Calculated properties

crystal & case & theory & remark & result \\
\hline
4H-SiC & H in an interstitial position neighboring Ge incorporated on the Si sublattice, on the quasi-cubic site of Si, net spin 1 μB at charge 0 and 0 μB at charge -1 & HISS & one charge is never the lowest (negative U); the pair isn't bound at some charges & mass-weighted lattice relaxation ΔQ between the 0 and -1 charge states 1.15 amu^½ Å; maximum atomic displacement between charge states 0 and -1 0.20 Å \\
α-cristobalite SiO$_2$(101) slab with single (Q3) silanols at a coverage of 4.9 nm⁻² & C atom (in C7H15N2, which has no bond to the surface; bonded to 3 H and C; one of 2 alike) of reacted N,N'-dimethyl-2,4-pentanediimine (enamine) (turned into C7H15N2 (with H from the slab, with no bond to the surface)), coverage 0.61 per nm² & r2SCAN ΔSCF on r2SCAN+rVV10 geometries & not checked against measurements; other products may be lower & core-level C 1s binding-energy shift (relative to C bonded to 3 H and C in gaseous Hnacnac, a mean over 2 such atoms) 0.69 eV; initial-state part of the C 1s shift (relative to C bonded to 3 H and C in gaseous Hnacnac, a mean over 2 such atoms) 1.26 eV; final-state (screening) part of the C 1s shift (relative to C bonded to 3 H and C in gaseous Hnacnac, a mean over 2 such atoms) -0.57 eV \\